Simulation summary

Crystal	Symmetry	Case	Theory	Remark	Defect formation energy [eV]
hexagonal Y6AlSb2	P-62m	neutral C interstitial (C_i), 27-atom supercell, referenced to the pure elements	r2SCAN+SOC	doubtful: it includes the strain energy of another functional's geometry	-0.88
SrLa3Rh8	R3m	neutral Rh vacancy (site 4 of 4), 36-atom cell, from the pure elements	PBEsol	-	1.88
Zn3Ga3Al	R-3	neutral He interstitial, 28-atom cell, from the pure elements	optPBE-vdW	doubtful: it includes the strain energy of another functional's geometry	2.25
trigonal MgLaSn	P31m	neutral Sn self-interstitial (Sn_i), 27-atom supercell, referenced to the pure elements	SevenNet-0 (machine-learned potential)	-	1.18
tetragonal AgCu2Al	P4mm	neutral Cu monovacancy (V_Cu) (9-fold site), 32-atom supercell, referenced to the pure elements	PET-OMat-S (machine-learned potential)	-	0.63
rhombohedral CdZn6Se7	R3m	neutral antisite Cd on the Zn sublattice (Cd_Zn) (site 3 of 6), 42-atom supercell, referenced to the pure elements	PBEsol	-	0.26
triclinic Ba8IrO2	P-1	neutral O self-interstitial (O_i), 33-atom supercell, referenced to the pure elements	vdW-DF	doubtful: it includes the strain energy of another functional's geometry	-4.94
tetragonal ScZrZn2	P4/mmm	neutral Sc monovacancy (V_Sc), 32-atom supercell, referenced to the pure elements	r2SCAN+SOC	doubtful: it includes the strain energy of another functional's geometry	2.41
tetragonal TaW2Mo5	I4/mmm	neutral antisite Mo on the W sublattice (Mo_W), 32-atom supercell, referenced to the pure elements	r2SCAN+SOC	-	0.03
triclinic Hf4S3Se3Te2	P1	neutral antisite Te on the Se sublattice (Te_Se) (site 2 of 3), 24-atom supercell, referenced to the pure elements	SevenNet-0 (machine-learned potential)	doubtful: it includes the strain energy of another functional's geometry	0.91
monoclinic TiAu9	C2/m	neutral antisite Ti on the Au sublattice (Ti_Au) (site 2 of 5), 30-atom simulation cell, Au-rich chemical potentials	r2SCAN+SOC	doubtful: it includes the strain energy of another functional's geometry	0.02
trigonal CsLiZrF6	P312	neutral He interstitial (He_i), 27-atom supercell, referenced to the pure elements	HSE06	doubtful: it includes the strain energy of another functional's geometry	0.08
orthorhombic Zr3InN	Cmcm	neutral In monovacancy (V_In), 30-atom supercell, referenced to the pure elements	PBEsol	-	2.86
triclinic Pb8S4Se3Te	P-1	neutral Pb monovacancy (V_Pb) (site 3 of 4), 32-atom supercell, referenced to the pure elements	PBEsol	-	2.25
monoclinic ordered PbSe0.375Te0.625	P2/m	neutral Te monovacancy (V_Te) (site 1 of 3), 32-atom supercell, referenced to the pure elements	r2SCAN	doubtful	2.43
tetragonal ordered Ge0.375Si0.625	I-42m	neutral antisite Ge on the Si sublattice (Ge_Si) (next to 3 Ge and 1 Si), 64-atom simulation cell, Ge-rich chemical potentials	PBEsol	-	0.02